compound; space group; case; functional; remark; result
Rh; Fm-3m, No. 225; free-standing (110) slab, 1.21 nm thick,, slab of 9 atomic layers, ordered Cl adlayer (9.8 atoms/nm²) on the top surface; PBEsol on rescaled r2SCAN geometries; functionals differ widely on its moments; maximum atomic magnetic moment 0.00 Bohr magnetons
Co; Fm-3m, No. 225; free-standing (110) slab, 0.49 nm thick,, 4 monolayers; r2SCAN on rescaled PBEsol geometries; -; "maximum atomic magnetic moment 1.98 Bohr magnetons; minimum local magnetic moment (negative if antiparallel to the largest) 1.86 Bohr magnetons; summed site magnetic moments Σm_i per 4-atom cell 7.68 Bohr magnetons"
WC; P-6m2, No. 187; freestanding 1.09-nm-diameter nanowire oriented along the [2-1-10] direction, W13C13 per period, 26 atoms in total; PBEsol on rescaled r2SCAN geometries; "functionals differ widely on its moments; its moments gain little, and may vanish with more k-points"; "maximum atomic magnetic moment 0.06 Bohr magnetons; minimum local magnetic moment (negative if antiparallel to the largest) 0.00 Bohr magnetons; summed site magnetic moments Σm_i per 26-atom cell 0.13 Bohr magnetons"
CoSi; P213, No. 198; free-standing (100) slab, 2.41 nm thick,, 44 atomic planes, top and bottom Co/Si-terminated and truncated 0.87 Å above the next Co/Si plane; RPBE on rescaled r2SCAN geometries; functionals differ widely on its moments; "maximum atomic magnetic moment 0.25 Bohr magnetons; minimum local magnetic moment (negative if antiparallel to the largest) -0.02 Bohr magnetons; summed site magnetic moments Σm_i per 44-atom cell 1.04 Bohr magnetons"